Computed values

## SrNiSiN (space group P4/nmm)
r2SCAN results
interband ε2 (0.5 eV): 39
interband ε2 (0.75 eV): 15
interband ε2 (1 eV): 7.9
interband ε2 (1.25 eV): 7.4
interband ε2 (1.5 eV): 6.7
interband ε2 (2 eV): 6.7

## Pt$_4$Pd$_3$Ta$_2$ (space group C2/m)
r2SCAN results
interband ε2 (3 eV): 25
interband ε2 (5 eV): 9.3

## RhLaSb (space group P6$_3$/mmc)
r2SCAN+rVV10 results
interband ε2 (0.5 eV): 40
interband ε2 (0.75 eV): 34
interband ε2 (1 eV): 22
interband ε2 (1.25 eV): 15
interband ε2 (1.5 eV): 14
interband ε2 (2 eV): 11

## CuTi$_2$ZrN (space group P4/mmm)
r2SCAN results
interband ε2 (0.5 eV): 27
interband ε2 (0.75 eV): 28
interband ε2 (1 eV): 28
interband ε2 (1.25 eV): 29
interband ε2 (1.5 eV): 25
interband ε2 (2 eV): 20

## Bi$_2$In$_8$Au (space group C2/m)
r2SCAN results
interband ε2 (0.5 eV): 116
interband ε2 (0.75 eV): 85
interband ε2 (1 eV): 72
interband ε2 (1.25 eV): 55
interband ε2 (1.5 eV): 40
interband ε2 (2 eV): 24

## Zn$_3$Sc$_2$Y$_3$ (space group Immm)
r2SCAN results
interband ε2 (0.5 eV): 47
interband ε2 (0.75 eV): 26
interband ε2 (1 eV): 27
interband ε2 (1.25 eV): 21
interband ε2 (1.5 eV): 17
interband ε2 (2 eV): 16

## CoAl5 (space group Pmma)
r2SCAN results
interband ε2 (0.5 eV): 53
interband ε2 (0.75 eV): 56
interband ε2 (1 eV): 59
interband ε2 (1.25 eV): 40
interband ε2 (1.5 eV): 36
interband ε2 (2 eV): 31

## AlGa$_3$IrCa (space group Pmma)
r2SCAN results
interband ε2 (3 eV): 19
interband ε2 (5 eV): 8.6

## TiZrSc$_2$P$_4$ (space group P2/m)
r2SCAN results
interband ε2 (3 eV): 12
interband ε2 (5 eV): 9.7

## Au$_2$Sr$_2$Ge (space group C2/m)
r2SCAN results
interband ε2 (0.5 eV): 36
interband ε2 (0.75 eV): 36
interband ε2 (1 eV): 29
interband ε2 (1.25 eV): 27
interband ε2 (1.5 eV): 22
interband ε2 (2 eV): 12

## Zn$_{11}$NiY (space group C2/m)
r2SCAN results
interband ε2 (3 eV): 19
interband ε2 (5 eV): 6.2

## AgPt$_9$Nb$_2$ (space group P4/mmm)
r2SCAN results
interband ε2 (3 eV): 28
interband ε2 (5 eV): 7.3

## AlMgSr$_2$ (space group P4/mmm)
r2SCAN results
interband ε2 (3 eV): 4.9
interband ε2 (5 eV): 2.7

## LaPd2PtGe (space group I4mm)
r2SCAN results
interband ε2 (3 eV): 14
interband ε2 (5 eV): 6.6

## MnVYGe$_2$ (space group I$\bar{4}$m2)
r2SCAN results
interband ε2 (3 eV): 13
interband ε2 (5 eV): 8.4

## Pt$_2$PdP (space group Cmcm)
r2SCAN results
interband ε2 (0.5 eV): 17
interband ε2 (0.75 eV): 25
interband ε2 (1 eV): 31
interband ε2 (1.25 eV): 29
interband ε2 (1.5 eV): 26
interband ε2 (2 eV): 22

## ZnGaAl (space group Amm2)
r2SCAN results
interband ε2 (3 eV): 11
interband ε2 (5 eV): 1.9

## Ir$_2$NbTe$_6$ (space group C2/m)
r2SCAN+rVV10 results
interband ε2 (0.5 eV): 45
interband ε2 (0.75 eV): 28
interband ε2 (1 eV): 20
interband ε2 (1.25 eV): 17
interband ε2 (1.5 eV): 16
interband ε2 (2 eV): 15

## Sc$_8$CTe$_4$S$_3$ (space group R$\bar{3}$m)
r2SCAN results
interband ε2 (3 eV): 7.9
interband ε2 (5 eV): 8.2

## In$_2$Bi$_2$Te$_5$ (space group P$\bar{3}$m1)
r2SCAN+rVV10 results
interband ε2 (0.5 eV): 44
interband ε2 (0.75 eV): 17
interband ε2 (1 eV): 27
interband ε2 (1.25 eV): 31
interband ε2 (1.5 eV): 39
interband ε2 (2 eV): 30

## Ti2CoCu (space group P4/mmm)
r2SCAN results
interband ε2 (3 eV): 20
interband ε2 (5 eV): 9.5

## PdCoSc$_2$ (space group P4/mmm)
r2SCAN results
interband ε2 (3 eV): 12
interband ε2 (5 eV): 10

## Ti4Ru3Ir (space group Pmmm)
r2SCAN results
interband ε2 (3 eV): 28
interband ε2 (5 eV): 15

## Mg8AuZn2 (space group C2/m)
r2SCAN results
interband ε2 (0.5 eV): 97
interband ε2 (0.75 eV): 49
interband ε2 (1 eV): 40
interband ε2 (1.25 eV): 53
interband ε2 (1.5 eV): 50
interband ε2 (2 eV): 20